DFT results

B1WC run on Cu2HfSe2S (space group P21/m) (remark: doubtful: it includes the strain energy of another functional's geometry) finished: energy relative to the composition-weighted average of Cu2HfS3 and Cu2HfSe3 in their P21/m forms = -4.312 meV per atom